Relaxed structures from a DFT study of these cases:
- an N vacancy with added 2 H near the interface of Si3N4 on the polar faces of GaN
- an N vacancy near the interface of Si3N4 on the polar faces of GaN

They can include metastable forms and reference structures, such as a clean host or a free molecule. Learned potentials proposed many of the starting structures, and made any amorphous part.

A periodic cell (Ga75H23N145Si50, charge +2, net moment 1 μB), relaxed in r2SCAN:
293
Lattice="11.4786 0 0 -0.4415 11.4701 0 -0.2932 -0.2245 23.9293" pbc="T T T"
H 7.218 10.307 0.038
N 10.172 1.201 0.471
N -0.018 6.576 0.581
N 9.143 4.378 0.677
N 1.693 0.406 0.839
N 6.986 1.953 0.792
N 6.118 4.99 0.772
N 3.035 5.756 0.847
N 2.158 8.832 0.836
N 10.539 9.608 0.791
N 4.325 11.082 0.826
N 3.819 2.697 0.879
N 0.733 3.524 0.875
N 8.291 7.345 0.937
N 5.254 8.07 0.898
N 7.419 10.393 1.023
Ga 8.732 2.477 1.261
Ga 9.238 10.949 1.333
Ga 0.405 1.637 1.397
Ga 5.686 3.164 1.412
Ga 10.913 4.834 1.442
Ga 4.724 6.254 1.425
Ga 1.759 7.003 1.365
Ga 10.117 7.824 1.372
Ga 0.838 10.163 1.396
Ga 6.549 0.273 1.49
Ga 3.365 0.886 1.487
Ga 2.56 4.075 1.483
Ga 7.833 5.553 1.471
Ga 3.905 9.321 1.503
Ga 6.99 8.605 1.567
N 8.794 2.5 3.271
N 1.683 7.082 3.347
N 10.1 7.843 3.321
N 9.222 10.932 3.304
N 6.538 0.199 3.425
N 3.471 0.944 3.422
N 0.359 1.728 3.356
N 5.653 3.261 3.367
N 2.561 4.002 3.417
N 10.954 4.82 3.352
N 7.87 5.547 3.384
N 4.803 6.316 3.384
N 3.905 9.361 3.415
N 0.815 10.118 3.364
N 6.998 8.611 3.466
Ga 1.682 0.442 4.002
Ga 10.089 1.234 3.994
Ga 7.013 2.004 3.967
Ga 3.899 2.737 4.026
Ga 0.796 3.503 4.005
Ga 9.201 4.263 3.99
Ga 6.096 5.032 4.017
Ga 3.015 5.806 3.986
Ga -0.059 6.593 4.016
Ga 8.347 7.332 4.018
Ga 2.117 8.854 4.018
Ga 10.532 9.643 3.977
Ga 7.461 10.423 4.01
Ga 5.226 8.082 4.054
Ga 4.344 11.155 4.058
N 7.012 2.007 5.931
N 9.214 4.286 5.935
N 3.023 5.815 5.945
N 10.537 9.656 5.932
N 1.692 0.468 5.965
N 10.098 1.239 5.954
N 3.905 2.758 5.974
N 0.809 3.52 5.956
N 6.119 5.047 5.957
N -0.066 6.587 5.961
N 8.347 7.352 5.954
N 5.232 8.107 5.986
N 2.132 8.882 5.965
N 7.464 10.425 5.958
N 4.346 11.172 5.997
Ga 6.567 0.226 6.574
Ga 3.45 0.983 6.608
Ga 0.385 1.744 6.62
Ga 8.77 2.507 6.58
Ga 5.674 3.263 6.58
Ga 2.576 4.034 6.589
Ga 10.978 4.794 6.587
Ga 7.888 5.564 6.559
Ga 4.786 6.311 6.582
Ga 1.711 7.093 6.579
Ga 10.106 7.888 6.585
Ga 7.012 8.635 6.557
Ga 3.898 9.382 6.59
Ga 0.816 10.163 6.608
Ga 9.23 10.927 6.592
N 6.562 0.229 8.536
N 8.773 2.526 8.532
N 5.673 3.274 8.533
N 2.581 4.042 8.549
N 10.991 4.802 8.542
N 7.893 5.591 8.501
N 4.797 6.315 8.529
N 1.718 7.104 8.522
N 10.116 7.928 8.536
N 7.017 8.651 8.505
N 3.905 9.381 8.531
N 9.244 10.943 8.55
N 3.457 1 8.565
N 0.406 1.754 8.597
N 0.833 10.178 8.579
Ga 9.208 4.322 9.135
Ga 6.139 5.052 9.137
Ga -0.058 6.614 9.106
Ga 8.351 7.376 9.101
Ga 5.25 8.108 9.089
Ga 7.471 10.435 9.117
Ga 4.333 11.173 9.121
Ga 10.102 1.263 9.179
Ga 7.005 2.02 9.151
Ga 3.906 2.785 9.195
Ga 0.841 3.54 9.235
Ga 3.025 5.821 9.165
Ga 2.142 8.879 9.176
Ga 10.564 9.701 9.249
Ga 1.724 0.472 9.266
N -0.08 6.647 11.025
N 8.364 7.416 11.04
N 5.284 8.093 11.037
N 10.091 1.297 11.123
N 7.002 2.023 11.116
N 9.188 4.371 11.074
N 6.155 5.048 11.095
N 3.027 5.834 11.113
N 2.166 8.852 11.131
N 7.481 10.451 11.083
N 4.31 11.139 11.065
N 3.912 2.809 11.163
N 0.84 3.566 11.244
N 1.76 0.47 11.272
N 10.59 9.769 11.283
Ga 6.52 0.216 11.596
Ga 7.032 8.658 11.571
Ga 3.953 9.333 11.649
Ga 8.776 2.588 11.709
Ga 5.688 3.287 11.739
Ga 10.955 4.889 11.653
Ga 7.878 5.672 11.715
Ga 4.809 6.311 11.659
Ga 1.661 7.06 11.712
Ga 10.12 7.935 11.716
Ga 3.545 1.012 11.797
Ga 9.19 11.041 11.803
Ga 0.378 1.75 11.85
Ga 2.612 4.099 11.911
Ga 0.96 10.133 11.959
H 4.086 1.196 13.401
H 0.22 1.525 13.385
N 6.312 0.02 13.455
N 8.837 2.929 13.589
N 10.726 5.201 13.587
N 5.047 6.229 13.571
N 1.364 7.085 13.627
N 10.031 7.872 13.624
N 7.042 8.659 13.596
N 4.084 8.779 13.617
N 8.048 5.896 13.67
N 5.628 3.241 13.822
N 2.968 4.345 13.793
N 9.045 -0.104 13.859
N 1.623 9.801 13.875
H 6.598 3.489 14.05
H -0.09 4.524 14.004
H 4.16 9.712 14.047
Si 9.071 4.591 14.097
Si 7.053 10.477 14.145
Si 8.46 7.525 14.188
Si 5.465 7.753 14.172
Si 4.571 4.741 14.314
Si -0.228 6.826 14.257
Si 2.396 8.271 14.264
Si 5.664 1.363 14.405
H 0.484 2.645 14.435
H 9.375 10.928 14.407
Si 8.786 1.608 14.717
N 0.551 3.395 15.131
Si 1.02 10.584 15.209
Si 2.155 3.975 15.265
N 7.203 1.517 15.428
N 1.669 0.79 15.497
N 10.818 10.604 15.685
N 4.835 0.64 15.816
N 9.174 4.306 15.755
N 5.8 7.733 15.847
N 2.961 7.794 15.85
N 6.775 10.301 15.83
N 10.131 1.754 15.863
N 3.337 2.883 15.923
N 8.505 7.984 15.877
N -0.404 6.783 16.019
Si 10.592 3.408 16.129
N 4.606 5.107 16.065
H 5.749 6.775 16.197
Si -0.007 0.764 16.269
Si 3.174 1.251 16.253
H 9.094 5.101 16.378
N 1.904 5.317 16.362
Si 6.527 0.306 16.474
Si 7.05 8.721 16.453
Si 3.322 6.258 16.596
Si 3.087 9.246 16.831
N 1.494 9.861 16.781
Si 9.831 7.621 16.908
Si 4.376 3.628 17.048
H 6.463 2.629 17.183
Si 0.457 5.721 17.181
Si -0.137 10.129 17.29
N 11.027 4.174 17.583
N 5.611 2.609 17.749
H 6.709 6.127 17.829
N 2.783 1.265 17.929
N 0.024 0.276 17.999
N 10.433 8.902 17.955
N 9.317 6.453 18.069
N 7.105 8.969 18.132
N 7.066 0.388 18.155
H 2.334 0.434 18.286
N 3.311 3.982 18.336
N 3.756 6.61 18.273
H 8.722 1.965 18.701
N 0.543 6.673 18.661
Si 7.838 6.004 18.768
Si 3.548 8.222 18.807
Si 7.495 10.531 18.875
Si 2.609 2.59 18.991
Si 9.961 3.83 18.982
Si 5.918 1.395 19.087
N 9.651 2.141 19.077
N 8.225 4.406 19.259
Si 10.489 0.677 19.405
Si 3.762 5.241 19.378
Si 10.481 6.441 19.371
N 9.103 10.678 19.474
Si 6.618 8.313 19.637
Si 10.185 9.254 19.649
N 2.206 8.513 19.829
N 5.003 0.022 19.859
N 1.16 2.829 19.949
N 4.873 8.394 20.002
N 5.287 4.728 20.126
N 10.769 4.876 20.069
N 7.383 6.929 20.219
Si 1.472 6.997 20.156
N 3.706 2.264 20.251
N 2.319 5.498 20.347
N 9.852 7.73 20.307
N 6.758 9.927 20.318
N 6.396 2.398 20.422
Si 7.019 4.009 20.4
N 2.154 0.2 20.553
Si 0.907 4.427 20.638
H 4.623 7.72 20.735
N 0.015 9.778 20.691
Si 1.762 9.945 20.759
Si 4.956 10.082 20.82
Si 3.763 0.674 20.851
Si 4.883 3.215 20.886
Si 1.131 1.481 21.112
H -0.355 10.627 21.148
N 11.005 0.848 21.181
Si 8.66 7.36 21.479
H 0.145 8.136 21.621
N 0.603 7.225 21.688
N 3.289 9.982 21.719
Si 7.362 10.151 21.953
N 7.29 4.307 22.131
N 8.402 0.308 22.17
N 0.616 4.721 22.34
N 8.205 8.744 22.317
N 9.451 5.989 22.374
N 5.638 10.273 22.423
H 7.601 0.83 22.545
N 4.115 0.957 22.509
Si 9.825 1.224 22.536
N 10.061 2.971 22.536
N 4.507 3.609 22.494
H 5.425 6.112 22.536
N 1.656 2.253 22.569
Si -0.274 6.136 22.725
Si 8.899 4.345 22.831
Si 5.748 4.728 22.965
Si 4.126 10.877 23.037
Si 3.397 2.39 23.097
Si 0.322 3.265 23.097
H 1.918 8.6 23.745
H 10.184 9.373 23.699
H 4.997 7.884 23.808
H 7.953 7.254 23.855

A periodic cell (Ga75H23N145Si50, charge +2, net moment 1 μB), relaxed in r2SCAN:
293
Lattice="11.4786 0 0 -0.4415 11.4701 0 -0.2932 -0.2245 23.9293" pbc="T T T"
H 7.206 10.306 0.039
N 10.18 1.202 0.475
N -0.009 6.577 0.577
N 9.153 4.379 0.68
N 1.701 0.406 0.839
N 6.994 1.953 0.796
N 6.127 4.989 0.778
N 2.165 8.83 0.834
N 10.546 9.608 0.79
N 4.335 11.075 0.822
N 3.829 2.696 0.887
N 0.742 3.525 0.876
N 3.042 5.753 0.851
N 8.299 7.343 0.938
N 5.26 8.066 0.893
N 7.423 10.392 1.021
Ga 8.737 2.479 1.266
Ga 9.242 10.946 1.332
Ga 0.415 1.638 1.398
Ga 5.696 3.165 1.415
Ga 10.921 4.835 1.443
Ga 4.732 6.253 1.424
Ga 1.767 7.002 1.364
Ga 10.124 7.823 1.371
Ga 0.846 10.161 1.395
Ga 6.554 0.272 1.49
Ga 3.376 0.88 1.483
Ga 2.569 4.073 1.487
Ga 7.84 5.553 1.474
Ga 3.914 9.317 1.5
Ga 6.994 8.602 1.564
N 8.801 2.498 3.274
N 1.689 7.079 3.347
N 10.106 7.84 3.321
N 9.227 10.929 3.302
N 6.544 0.196 3.425
N 3.479 0.94 3.42
N 0.365 1.726 3.356
N 5.66 3.258 3.37
N 2.568 3.998 3.42
N 10.961 4.818 3.353
N 7.877 5.544 3.386
N 4.81 6.312 3.385
N 3.911 9.357 3.413
N 0.821 10.116 3.363
N 7.004 8.608 3.464
Ga 1.69 0.439 4
Ga 10.096 1.231 3.994
Ga 7.019 2.001 3.969
Ga 3.906 2.733 4.026
Ga 0.803 3.5 4.005
Ga 9.207 4.261 3.992
Ga 6.103 5.029 4.018
Ga 3.022 5.803 3.986
Ga -0.052 6.591 4.016
Ga 8.352 7.329 4.017
Ga 2.124 8.851 4.017
Ga 10.538 9.64 3.975
Ga 7.466 10.42 4.009
Ga 5.232 8.078 4.053
Ga 4.35 11.15 4.057
N 7.017 2.002 5.934
N 9.219 4.282 5.938
N 3.029 5.81 5.945
N 10.54 9.652 5.93
N 1.698 0.463 5.964
N 10.104 1.234 5.954
N 3.912 2.752 5.975
N 0.816 3.515 5.957
N 6.125 5.042 5.958
N -0.061 6.582 5.961
N 8.351 7.347 5.954
N 5.237 8.102 5.985
N 2.138 8.877 5.965
N 7.468 10.421 5.957
N 4.352 11.167 5.997
Ga 6.572 0.221 6.575
Ga 3.457 0.977 6.607
Ga 0.392 1.739 6.618
Ga 8.775 2.502 6.58
Ga 5.68 3.258 6.583
Ga 2.584 4.029 6.59
Ga 10.984 4.789 6.586
Ga 7.892 5.56 6.561
Ga 4.792 6.307 6.582
Ga 1.718 7.086 6.578
Ga 10.109 7.883 6.582
Ga 7.017 8.63 6.556
Ga 3.905 9.377 6.589
Ga 0.82 10.158 6.603
Ga 9.234 10.923 6.591
N 6.566 0.222 8.538
N 8.777 2.518 8.532
N 5.678 3.268 8.537
N 10.997 4.794 8.541
N 7.894 5.585 8.504
N 4.803 6.309 8.528
N 1.723 7.093 8.522
N 10.117 7.921 8.533
N 7.02 8.646 8.503
N 3.911 9.375 8.531
N 9.245 10.938 8.55
N 3.464 0.992 8.565
N 0.412 1.748 8.594
N 2.589 4.035 8.551
N 0.835 10.172 8.575
Ga 9.211 4.316 9.129
Ga 6.139 5.048 9.144
Ga -0.057 6.607 9.099
Ga 8.351 7.373 9.103
Ga 5.256 8.1 9.093
Ga 7.473 10.427 9.122
Ga 4.339 11.166 9.125
Ga 10.11 1.258 9.175
Ga 7.009 2.012 9.152
Ga 3.912 2.776 9.198
Ga 0.85 3.534 9.234
Ga 3.036 5.813 9.169
Ga 2.147 8.871 9.164
Ga 10.564 9.693 9.24
Ga 1.73 0.466 9.258
N -0.086 6.639 11.018
N 8.359 7.412 11.042
N 5.288 8.086 11.036
N 10.103 1.292 11.121
N 7.007 2.012 11.119
N 9.192 4.362 11.067
N 6.152 5.042 11.104
N 3.042 5.826 11.119
N 2.165 8.841 11.117
N 7.481 10.443 11.088
N 4.316 11.129 11.072
N 3.917 2.796 11.165
N 0.85 3.559 11.247
N 1.766 0.46 11.265
N 10.585 9.758 11.274
Ga 6.523 0.207 11.609
Ga 10.959 4.877 11.641
Ga 7.026 8.652 11.598
Ga 3.954 9.318 11.643
Ga 8.783 2.58 11.699
Ga 5.691 3.277 11.742
Ga 7.878 5.662 11.706
Ga 4.819 6.318 11.695
Ga 1.662 7.045 11.687
Ga 10.114 7.926 11.712
Ga 3.55 1 11.808
Ga 0.389 1.741 11.844
Ga 9.19 11.038 11.795
Ga 2.627 4.091 11.919
Ga 0.951 10.12 11.92
H 4.063 1.169 13.41
H 0.259 1.507 13.389
N 6.331 0.02 13.476
N 8.86 2.924 13.578
N 10.736 5.183 13.584
N 5.051 6.244 13.606
N 1.361 7.05 13.601
N 10.025 7.857 13.628
N 7.053 8.663 13.616
N 4.048 8.767 13.598
N 8.054 5.879 13.653
N 9.063 -0.087 13.841
N 5.645 3.225 13.825
N 2.995 4.323 13.8
N 1.563 9.754 13.853
H 6.616 3.475 14.047
H -0.072 4.512 13.989
H 4.114 9.699 14.03
Si 9.076 4.583 14.086
Si -0.227 6.808 14.232
Si 8.439 7.511 14.174
Si 2.387 8.243 14.224
Si 7.084 10.479 14.16
Si 4.598 4.74 14.326
Si 5.415 7.762 14.297
Si 5.703 1.365 14.427
H 0.505 2.649 14.426
H 9.388 10.948 14.396
Si 8.811 1.612 14.706
N 0.589 3.364 15.156
Si 0.943 10.516 15.171
Si 2.193 3.967 15.279
N 7.237 1.546 15.438
N 1.728 0.656 15.592
N 9.193 4.309 15.745
N 10.758 10.641 15.669
N 4.89 0.623 15.844
N 2.896 7.788 15.831
N 10.154 1.767 15.861
N 3.34 2.838 15.94
N 5.601 7.919 15.938
N 8.454 7.93 15.874
N 6.909 10.362 15.87
N -0.373 6.796 16.011
Si 10.611 3.42 16.128
N 4.618 5.061 16.064
Si 0.029 0.801 16.261
Si 3.235 1.209 16.29
H 9.074 5.091 16.375
N 1.946 5.322 16.363
Si 6.968 8.712 16.385
Si 6.599 0.33 16.492
Si 3.404 6.264 16.583
H 1.057 8.6 16.643
Si 3.181 9.215 16.803
N 1.327 9.591 16.752
Si 9.808 7.568 16.87
Si 4.385 3.612 17.053
H 6.49 2.657 17.238
Si 0.499 5.717 17.181
Si -0.312 10.181 17.29
N 11.043 4.187 17.581
N 5.619 2.594 17.766
H 6.702 6.14 17.799
N 10.326 8.909 17.943
N 0.026 0.297 17.996
N 2.816 1.247 17.958
N 9.305 6.451 18.071
N 7.294 8.946 18.14
N 7.091 0.393 18.188
H 8.253 8.585 18.213
N 3.328 3.979 18.345
N 3.756 6.611 18.266
H 2.411 0.419 18.37
N 0.541 6.705 18.64
H 8.736 1.977 18.726
Si 7.811 5.988 18.76
Si 3.597 8.217 18.837
Si 7.536 10.598 18.946
Si 2.632 2.592 19.008
Si 9.969 3.847 18.984
Si 5.918 1.396 19.117
N 9.67 2.158 19.084
N 8.23 4.402 19.261
Si 10.517 0.711 19.441
Si 3.779 5.258 19.378
Si 10.488 6.449 19.362
N 9.148 10.704 19.497
Si 6.54 8.304 19.698
Si 10.208 9.261 19.688
N 2.194 8.54 19.785
N 5.022 0.039 19.876
N 1.169 2.831 19.949
N 4.889 8.525 19.861
N 5.301 4.723 20.128
N 10.785 4.892 20.061
Si 1.491 7.016 20.146
N 7.39 6.938 20.204
N 3.712 2.267 20.276
N 2.318 5.506 20.33
N 9.852 7.736 20.302
N 6.81 9.921 20.329
N 6.411 2.401 20.441
Si 7.024 4.013 20.412
N 2.164 0.207 20.55
Si 0.922 4.437 20.634
N 0.029 9.786 20.71
Si 1.782 9.948 20.755
Si 4.941 10.034 20.786
Si 3.78 0.669 20.866
Si 4.893 3.22 20.898
Si 1.156 1.491 21.123
N 11.028 0.859 21.195
H -0.337 10.644 21.157
Si 8.658 7.358 21.481
H 0.16 8.144 21.627
N 0.612 7.231 21.676
N 3.287 9.994 21.711
Si 7.36 10.144 21.971
N 7.303 4.313 22.138
N 8.414 0.306 22.171
N 0.625 4.724 22.335
N 8.217 8.739 22.329
N 9.461 5.99 22.368
N 5.637 10.258 22.405
H 7.607 0.837 22.521
N 4.127 0.956 22.523
N 10.071 2.974 22.538
N 4.519 3.614 22.505
H 5.439 6.118 22.539
Si 9.831 1.228 22.552
N 1.673 2.262 22.576
Si -0.263 6.14 22.72
Si 8.908 4.347 22.835
Si 5.756 4.739 22.97
Si 4.141 10.869 23.028
Si 3.415 2.392 23.105
Si 0.334 3.27 23.098
H 1.929 8.598 23.743
H 10.189 9.37 23.699
H 4.999 7.877 23.802
H 7.96 7.254 23.856

A periodic cell (Ga75H23N145Si50, charge +1), relaxed in r2SCAN:
293
Lattice="11.4786 0 0 -0.4415 11.4701 0 -0.2932 -0.2245 23.9293" pbc="T T T"
H 7.202 10.373 0.07
N 10.198 1.212 0.486
N -0.009 6.581 0.574
N 9.154 4.378 0.681
N 7.005 1.961 0.819
N 6.12 4.998 0.77
N 2.187 8.853 0.821
N 10.564 9.615 0.798
N 1.719 0.421 0.876
N 3.822 2.716 0.893
N 0.751 3.533 0.862
N 3.048 5.772 0.852
N 8.305 7.35 0.94
N 5.275 8.082 0.901
N 4.392 11.105 0.875
N 7.458 10.408 1.053
Ga 8.754 2.482 1.263
Ga 1.773 7.026 1.34
Ga 9.268 10.96 1.341
Ga 0.429 1.653 1.4
Ga 5.693 3.172 1.407
Ga 10.928 4.84 1.429
Ga 4.738 6.268 1.419
Ga 10.132 7.83 1.367
Ga 0.864 10.172 1.39
Ga 6.59 0.284 1.535
Ga 3.404 0.892 1.481
Ga 2.569 4.089 1.479
Ga 7.839 5.556 1.461
Ga 3.931 9.343 1.497
Ga 7.012 8.623 1.563
N 8.81 2.506 3.281
N 10.967 4.827 3.345
N 1.695 7.093 3.335
N 10.112 7.847 3.321
N 9.244 10.938 3.317
N 3.491 0.952 3.428
N 0.373 1.74 3.363
N 5.665 3.268 3.371
N 2.572 4.013 3.418
N 7.88 5.551 3.38
N 4.816 6.324 3.383
N 3.921 9.367 3.417
N 0.83 10.122 3.365
N 6.562 0.208 3.463
N 7.013 8.616 3.469
Ga 1.699 0.449 3.989
Ga 10.106 1.241 3.997
Ga 7.028 2.017 3.974
Ga 3.91 2.745 4.022
Ga 0.809 3.513 4.002
Ga 9.214 4.271 3.984
Ga 6.107 5.038 4.013
Ga 3.025 5.816 3.975
Ga -0.045 6.599 4.004
Ga 8.358 7.335 4.012
Ga 2.133 8.859 4.011
Ga 10.55 9.645 3.975
Ga 7.483 10.426 4.017
Ga 5.24 8.089 4.051
Ga 4.358 11.161 4.06
N 7.021 2.012 5.94
N 9.224 4.289 5.934
N 3.032 5.819 5.939
N 10.546 9.655 5.932
N 1.702 0.47 5.959
N 10.108 1.241 5.958
N 3.913 2.762 5.973
N 0.819 3.525 5.955
N 6.127 5.051 5.956
N -0.057 6.588 5.953
N 8.355 7.352 5.953
N 5.242 8.108 5.985
N 2.143 8.882 5.962
N 7.475 10.424 5.967
N 4.356 11.173 6.001
Ga 6.576 0.227 6.573
Ga 3.46 0.985 6.602
Ga 0.397 1.747 6.611
Ga 8.78 2.51 6.578
Ga 5.681 3.266 6.58
Ga 2.586 4.039 6.586
Ga 10.988 4.798 6.582
Ga 7.895 5.565 6.555
Ga 4.793 6.314 6.579
Ga 1.719 7.093 6.572
Ga 10.115 7.886 6.579
Ga 7.021 8.633 6.557
Ga 3.908 9.383 6.586
Ga 0.826 10.165 6.597
Ga 9.241 10.927 6.59
N 6.566 0.226 8.537
N 8.778 2.522 8.53
N 5.675 3.272 8.533
N 2.587 4.042 8.548
N 10.998 4.801 8.538
N 7.895 5.586 8.499
N 4.799 6.313 8.529
N 1.72 7.096 8.515
N 10.118 7.92 8.532
N 7.018 8.645 8.507
N 3.91 9.379 8.527
N 9.246 10.938 8.547
N 3.465 0.998 8.559
N 0.412 1.755 8.585
N 0.836 10.174 8.566
Ga 7.008 2.017 9.147
Ga 9.214 4.319 9.126
Ga 6.14 5.049 9.136
Ga -0.054 6.611 9.107
Ga 8.353 7.371 9.101
Ga 5.25 8.105 9.092
Ga 7.473 10.431 9.116
Ga 4.336 11.17 9.125
Ga 10.112 1.259 9.167
Ga 3.909 2.781 9.197
Ga 0.848 3.538 9.231
Ga 3.027 5.819 9.169
Ga 2.145 8.872 9.16
Ga 10.567 9.693 9.236
Ga 1.729 0.47 9.25
N -0.082 6.641 11.027
N 8.355 7.404 11.041
N 5.274 8.089 11.041
N 10.1 1.285 11.109
N 7.002 2.016 11.111
N 9.195 4.362 11.062
N 6.151 5.039 11.093
N 3.026 5.834 11.12
N 2.158 8.841 11.104
N 7.477 10.441 11.083
N 4.31 11.13 11.069
N 1.757 0.465 11.235
N 3.91 2.801 11.16
N 0.845 3.561 11.24
N 10.581 9.752 11.261
Ga 6.516 0.21 11.598
Ga 7.023 8.649 11.573
Ga 3.931 9.325 11.648
Ga 8.784 2.575 11.686
Ga 5.682 3.277 11.739
Ga 10.96 4.88 11.652
Ga 7.879 5.651 11.706
Ga 4.81 6.306 11.667
Ga 1.657 7.062 11.721
Ga 10.112 7.925 11.717
Ga 3.532 1 11.82
Ga 0.388 1.739 11.837
Ga 9.194 11.029 11.78
Ga 2.619 4.094 11.918
Ga 0.947 10.132 11.92
H 3.975 1.149 13.388
H 0.265 1.507 13.374
N 6.354 0.046 13.466
N 8.882 2.901 13.556
N 10.739 5.191 13.587
N 5.066 6.235 13.578
N 1.344 7.107 13.638
N 9.997 7.857 13.627
N 7.026 8.637 13.602
N 4.049 8.765 13.629
N 8.051 5.845 13.655
N 5.643 3.237 13.829
N 2.973 4.369 13.796
N 1.623 9.827 13.768
N 8.648 11.338 13.83
H 6.611 3.513 14.035
H -0.069 4.524 14.008
H 4.138 9.703 14.044
Si 9.093 4.555 14.087
Si 8.424 7.48 14.171
Si 5.443 7.769 14.175
Si 7.083 10.484 14.162
Si 4.569 4.763 14.343
Si -0.247 6.825 14.264
Si 2.354 8.312 14.281
Si 5.772 1.401 14.443
H 0.534 2.641 14.432
H 9.414 10.883 14.352
Si 8.859 1.593 14.696
N 0.59 3.385 15.132
Si 1.295 10.582 15.214
Si 2.179 3.993 15.282
N 7.285 1.548 15.429
N 1.781 0.785 15.525
N 9.2 4.237 15.737
N 4.912 0.669 15.812
N 10.231 1.688 15.786
N -0.356 10.487 15.789
N 3.381 2.915 15.921
N 2.796 7.872 15.946
N 5.652 7.932 15.854
N 8.39 7.896 15.856
N 6.901 10.372 15.861
N -0.446 6.778 16.019
Si 10.63 3.357 16.127
N 4.568 5.145 16.074
Si 0.106 0.722 16.264
Si 3.271 1.288 16.261
H 4.793 8.215 16.307
H 9.08 5.004 16.388
N 1.886 5.327 16.382
Si 6.598 0.361 16.499
Si 7.016 8.755 16.46
Si 3.297 6.281 16.633
Si 9.74 7.584 16.879
Si 2.551 9.335 16.939
Si 4.386 3.67 17.072
Si 0.432 5.725 17.194
H 6.514 2.721 17.319
Si -0.25 10.172 17.468
N 11.018 4.145 17.587
N 5.605 2.647 17.773
H 6.684 6.139 17.826
N 2.846 1.277 17.912
N 10.166 8.934 17.872
N -0.108 0.361 17.986
N 9.295 6.408 18.054
N 7.024 8.98 18.14
N 1.331 9.878 18.059
N 7.001 0.417 18.175
H 2.476 0.403 18.255
N 3.755 6.639 18.288
N 3.313 3.973 18.369
N 0.528 6.725 18.656
Si 7.807 5.995 18.774
Si 3.585 8.266 18.835
Si 7.386 10.557 18.881
Si 2.671 2.545 19.038
Si 9.925 3.84 18.982
Si 5.815 1.394 19.134
N 9.583 2.174 19.139
N 8.198 4.412 19.288
Si 10.41 0.697 19.416
H 8.599 2.076 19.367
Si 3.757 5.246 19.397
Si 10.472 6.441 19.357
N 8.984 10.728 19.434
Si 9.924 9.226 19.557
Si 6.599 8.293 19.659
Si 1.391 9.965 19.825
N 5.042 -0.026 19.875
N 1.201 2.808 19.958
N 10.776 4.88 20.05
N 4.894 8.374 20.044
N 2.305 8.47 19.97
N 5.261 4.691 20.156
N 7.356 6.906 20.237
Si 1.484 7.008 20.195
N 3.762 2.108 20.259
N 2.301 5.497 20.344
N 9.787 7.697 20.277
N 6.413 2.389 20.445
Si 6.975 4.017 20.417
N -0.184 9.782 20.38
N 6.793 9.886 20.363
N 2.112 0.11 20.458
Si 0.91 4.409 20.618
H 4.614 7.701 20.762
Si 4.865 3.139 20.913
Si 5.037 10.087 20.918
Si 3.741 0.388 20.961
H -0.42 10.543 21.027
Si 1.15 1.42 21.083
N 11.007 0.825 21.179
Si 8.653 7.323 21.487
H 0.156 8.175 21.617
N 0.559 7.24 21.682
N 3.511 10.156 21.745
Si 7.455 10.136 21.981
N 7.278 4.309 22.148
N 8.471 0.31 22.158
N 0.621 4.72 22.325
N 8.295 8.725 22.338
N 9.448 5.964 22.377
H 7.655 0.798 22.54
Si 9.868 1.226 22.535
N 10.069 2.971 22.538
N 4.48 3.621 22.501
H 5.414 6.123 22.542
N 5.815 10.303 22.532
N 4.126 0.978 22.566
N 1.653 2.217 22.556
Si -0.28 6.133 22.713
Si 8.894 4.331 22.831
Si 5.73 4.733 22.957
Si 3.39 2.387 23.104
Si 0.336 3.257 23.076
Si 4.275 10.929 23.08
H 1.954 8.662 23.729
H 10.195 9.374 23.707
H 5.017 7.905 23.811
H 7.972 7.27 23.859
